First-principles data

Compound  System  Method  Remark  Result
reaction Al(CH3)2Cl* → Al(CH3)Cl* + CH3* on Al-terminated γ-TiAl(110) precovered with 8.8 Cl per nm²  surface cell area 1.37 nm²  rev-vdW-DF2  the layer has a lower arrangement that the search missed; the barrier may be far too high, as the path may not begin at the reactant's lowest pose; the saddle has no imaginary mode on a rigid slab; the surface itself rearranges; counts from the reactant's rearranged layer; the top may be too high, as its layer is in a higher form than the reactant's; the search may have missed a lower arrangement of the layer; may include a further rebuilding of the surface; the layer is metastable; the saddle is mainly another motion than the bond's breaking  Al-C distance in the transition state (breaking bond) 2.34 Å; net Bader charge on the adsorbate in the transition state -0.90 e; zero-point correction to the forward barrier 0.03 eV
dissociation of Al(CH3)2Cl* into Al(CH3)Cl* and CH3* on the Al-terminated Al3Ta(110) slab precovered by N(CH3)2 at 3.6 per nm²  surface cell area 1.4 nm²  rev-vdW-DF2  the layer rearranges into a higher form than its reference, and a lower one may exist  Al-C distance in the transition state (breaking bond) 2.54 Å; magnitude of the transition state's imaginary frequency (rigid slab) 82 cm-1; net Bader charge on the adsorbate in the transition state -1.00 e; zero-point correction to the forward barrier -0.04 eV
the reaction Al(CH3)2Cl* → Al(CH3)Cl* + CH3* on Al/Sc-terminated Al3Sc(111) precovered with 3.0 (Cp) per nm²  2.03 nm² cell  rev-vdW-DF2  the surface itself rearranges; may include a further rebuilding of the surface  Al-C distance in the transition state (breaking bond) 2.52 Å; magnitude of the transition state's imaginary frequency (rigid slab) 62 cm-1; net Bader charge on the adsorbate in the transition state -1.19 e; zero-point correction to the forward barrier -0.02 eV
reaction Al(CH3)2Cl* → Al(CH3)Cl* + CH3* on Al-terminated RuAl(100) precovered with 1.9 chd per nm²  1.61 nm² cell, chd: 1,3-cyclohexadiene  rev-vdW-DF2  -  Al-C distance in the transition state (breaking bond) 3.52 Å; magnitude of the transition state's imaginary frequency (rigid slab) 195 cm-1; net Bader charge on the adsorbate in the transition state -0.45 e; zero-point correction to the forward barrier -0.05 eV
surface step Al(CH3)3Cl* + Cu* → Al(CH3)2Cl* + Cu(CH3)* on the Al/Cu-terminated (101) surface of θ-CuAl2  -  rev-vdW-DF2  the barrier may be too low, as DFT didn't follow the whole path  Al-C distance in the transition state (breaking bond) 2.82 Å; C-Cu distance in the transition state (forming bond) 2.63 Å; magnitude of the transition state's imaginary frequency (rigid slab) 45 cm-1; net Bader charge on the adsorbate in the transition state -1.63 e; zero-point correction to the forward barrier 0.00 eV
reaction Al(dmap)(CH3)* → Al(dmap)* + CH3* on Al/Cu-terminated η2-CuAl(001) (axes b < c < a)  dmap: 1-dimethylamino-2-propoxide  rev-vdW-DF2  the barrier may be too low, as DFT didn't follow the whole path  Al-C distance in the transition state (breaking bond) 2.82 Å; magnitude of the transition state's imaginary frequency (rigid slab) 45 cm-1; net Bader charge on the adsorbate in the transition state -0.27 e; zero-point correction to the forward barrier -0.04 eV
reaction Al(CH3CH(CH2)CH3)3Cl* + ZrCl3* → Al(CH3CH(CH2)CH3)2Cl* + Zr(CH3CH(CH2)CH3)Cl3* on Al-terminated D023-ZrAl3(110)  -  rev-vdW-DF2  -  Al-C distance in the transition state (breaking bond) 2.76 Å; C-Zr distance in the transition state (forming bond) 2.42 Å; magnitude of the transition state's imaginary frequency (rigid slab) 45 cm-1; net Bader charge on the adsorbate in the transition state -1.42 e; zero-point correction to the forward barrier 0.03 eV